Computed values

Crystal; Space group; Theory; Remark; Result
Ba3Tm4O9; R32; DFT-r2SCAN; 4f levels left out; "energy above hull 10 meV/atom; density 7.85 g/cm³"
AgIn5S4Se4; P-42m, tetragonal; HSE06 + SOC; -; undoped conductivity over relaxation time (900 K) 0.0059 ×10¹⁸ per Ω m s